## InGaZnO4 quenched into the amorphous state at 3 K ps⁻¹, In atom (bonded to 6 O; 3.62 Å from the defect) at interstitial H (charge -1; as H on metal; nearest metals Zn at 1.7 Å, In at 1.8 Å, In at 2.8 Å, Ga at 3.3 Å and Zn at 3.5 Å)
r2SCAN results
remark: such values missed their lab check, which had only other elements; a learned potential made the glass; usually not the lowest form at this charge
¹¹⁵In C_Q: -175 MHz
asymmetry parameter η of the electric field gradient tensor: 0.43